First-principles data

DFT-r2SCAN gives an O atom (bonded to 1 In, 1 Ga and 1 Zn; 3.61 Å from the defect) at an O vacancy holding two H (charge 0; as two H on metals; the missing O was bonded to 1 Ga and 2 Zn; nearest metals Ga at 1.8 Å, Zn at 2.0 Å, Zn at 2.8 Å, In at 2.9 Å and Ga at 3.7 Å) in amorphous InGaZnO4 with a low mass density of 4.75 g cm⁻³ (remark: not checked against measurements; a learned potential made the glass; with the core hole its sign may differ) an initial-state ΔBE(O 1s) vs. the O mean in the defect-free film of -0.40 eV and an initial-state contribution to the O 1s binding energy shift, referenced to the same atom with no defect present of 0.09 eV.